Calculations on orthorhombic strontium hafnate (space group Imma) with r2SCAN yield an atomic volume of 14 Å3/atom.